Calculated properties

compound	space group	system	functional	calculated VBM–CBM gap [eV]
Sc3HfC2S2	P3m1	(11-20) surface, 5.1 Å film	HSE06 hybrid DFT	0.00